## gas-phase dissociation SbMe2(NCO) → SbMe(NCO) + CH3
ωB97M-V//ωB97X-D3(BJ) results
remark: not checked against measurements
bond dissociation energy at 0 K: 2.53 eV

## gas-phase dissociation Se(NEtMe)(OH) → Se(NEtMe) + OH
CCSD(T)//ωB97X-D3(BJ) results
remark: not checked against measurements
bond dissociation energy at 0 K: 2.64 eV

## gas-phase dissociation InMe(NEtMe) → In(NEtMe) + CH3
ωB97M-V//ωB97X-D3(BJ) results
remark: not checked against measurements
bond dissociation energy at 0 K: 0.82 eV

## vapor-phase Al(GeH3)Cl2 splitting into neutral AlCl2 and GeH3 fragments
CCSD(T)//ωB97X-D3(BJ) results
remark: not checked against measurements
bond dissociation energy at 0 K: 2.99 eV